Computed values

## Ti2WNi in Fm-3m
LDA results
mean density of states in a window of roughly ±0.2 eV centred on EF: 0.478 states/eV per atom
Fermi-surface average of vF: 3.194 10⁵ m/s

## In4 Pd1 Sb1 in No. 12
PBEsol results
mean density of states in a window of roughly ±0.2 eV centred on EF: 0.434 states/eV per atom
direction-averaged Drude plasma frequency: 6.766 eV
product of resistivity and electron mean free path, averaged over directions: 11.18 10⁻¹⁶ Ω m²

## Ag1 Au2 Cu2 in No. 15, (001)-plane biaxial strain: +0.75%
v2-sregTM results
mean density of states in a window of roughly ±0.2 eV centred on EF: 0.279 states/eV per atom

## Mo1 Ta1 Ti1 W1 in No. 47
HSE06 results
mean density of states in a window of roughly ±0.2 eV centred on EF: 1.029 states/eV per atom
Fermi-surface average of vF: 5.542 10⁵ m/s

## Ag1 Cu1 Mg4 in No. 97
PBEsol results
mean density of states in a window of roughly ±0.2 eV centred on EF: 0.347 states/eV per atom
direction-averaged Drude plasma frequency: 7.126 eV
in-plane Drude plasma frequency: 7.376 eV
c-axis Drude plasma frequency: 6.599 eV
product of resistivity and electron mean free path, averaged over directions: 10.69 10⁻¹⁶ Ω m²
bulk resistivity × MFP, basal plane: 10.11 10⁻¹⁶ Ω m²

## Mo1 Si4 Ti2 Zr1 in No. 6
optPBE-vdW results
mean density of states in a window of roughly ±0.2 eV centred on EF: 0.633 states/eV per atom

## Ni3 Y2 Zn1 in No. 166
TM results
mean density of states in a window of roughly ±0.2 eV centred on EF: 0.687 states/eV per atom

## Ga1 Se3 Sn1 in No. 162, (0001) plane strained biaxially by +1.5%, remaining dimensions unchanged
PBEsol+D3 results
mean density of states in a window of roughly ±0.2 eV centred on EF: 0.114 states/eV per atom

## Cu1 Ir1 in No. 129
r2SCAN results
mean density of states in a window of roughly ±0.2 eV centred on EF: 0.642 states/eV per atom
Fermi-surface average of vF: 3.673 10⁵ m/s
direction-averaged Drude plasma frequency: 4.883 eV
in-plane Drude plasma frequency: 4.856 eV
c-axis Drude plasma frequency: 4.937 eV
product of resistivity and electron mean free path, averaged over directions: 9.996 10⁻¹⁶ Ω m²

## C1 N2 Nb2 Zr1 in No. 44
r2SCAN+rVV10 results
mean density of states in a window of roughly ±0.2 eV centred on EF: 0.312 states/eV per atom

## Cu1 La1 Y1 Zn1 in No. 216
AM05 results
mean density of states in a window of roughly ±0.2 eV centred on EF: 0.989 states/eV per atom
Fermi-surface average of vF: 3.211 10⁵ m/s

## Al2 Co2 Si1 in No. 164
WC results
mean density of states in a window of roughly ±0.2 eV centred on EF: 0.619 states/eV per atom